We ran r2SCAN+rVV10 on Ge7Mo2SiW2 (space group I4mm, #107) (remark: doubtful: it includes the strain energy of another functional's geometry) and found that its energy of mixing from WMoGe4 and WMoSi4 in the P4/mmm structure is 13.79 meV/atom.